DFT results

Calculations on Sc2O2Se [P63/mmc] with DFT-r2SCAN yield a mean longitudinal polar phonon of 63 meV.
Calculations on Mg5Te4S [I-4m2] with r2SCAN+rVV10 and r2SCAN yield a mean longitudinal polar phonon of 39 meV.
With DFT-r2SCAN, we obtain for Mg2 O8 Pt3 [R3̄m, #166] a mean longitudinal polar phonon of 63 meV.
With DFT-r2SCAN, we obtain for delafossite AgInO₂ a mean longitudinal polar phonon of 64 meV.
With r2SCAN+rVV10 and r2SCAN, we obtain for W2MoS6 [P3m1] a mean longitudinal polar phonon of 47 meV.
With r2SCAN+rVV10 and r2SCAN, we obtain for Ba4 O1 Rb1 Sb3 [I4/mcm, #140] a mean longitudinal polar phonon of 19 meV.
With DFT-r2SCAN, we obtain for Mg1 Ni2 Sb2 Ti1 [I4̄2d, #122] a mean longitudinal polar phonon of 32 meV.
Calculations on Se3 Zr1 [P2₁/m, #11] with r2SCAN+rVV10 and r2SCAN yield a mean longitudinal polar phonon of 27 meV.
Calculations on ZnAl2SeS3 [P1] with DFT-r2SCAN yield a mean longitudinal polar phonon of 45 meV.
Calculations on Ag2 Cd1 S3 Se1 Si1 [Cm, #8] with DFT-r2SCAN yield a mean longitudinal polar phonon of 29 meV.
With DFT-r2SCAN, we obtain for Cu3 La1 S3 [P3̄1m, #162] a mean longitudinal polar phonon of 31 meV.
Calculations on Zn2TaN3 [Cmc21] with DFT-r2SCAN yield a mean longitudinal polar phonon of 72 meV.